DFT results

The reaction Hf-O + H2 → Hf-H + H-O of one molecule with one Hf-O bond in amorphous phase of HfSiO₄ (at one Hf–O–Hf bridge of 122° chosen for a low-energy transition state and product, scissile bond 1.94 Å, 7 O around the attacked Hf, 2 Hf around the leaving O) was studied in PBE0-D3(BJ) on r2SCAN+rVV10 geometries (remark: the same calculation in r2SCAN+rVV10 missed its lab check on reaction energies; a learned potential made the glass; other bonds change too; the search is unsure in glasses with a metal; the attacked bond doesn't fully break), where its overall reaction energy from the free gas molecule and guest-free glass to the product (negative if downhill) equals 0.08 eV.